Calculated properties

PBE gives a (110)-oriented film of W (about 11 Å thick, with Ag for the outermost W) a nearest-neighbor distance averaged over all atoms of 2.735 Å, an out-of-plane distance between the outermost atoms of 9.204 Å and a nearest-neighbor distance between a substituted site and the rest of the film of 2.879 Å.
LDA gives the NbMoAs2 (100) surface (Imm2) (10.0 Å film) a nearest-neighbor distance averaged over all atoms of 2.511 Å, a film thickness (nucleus to nucleus) of 8.766 Å and a minimum nearest-neighbour distance of 2.463 Å.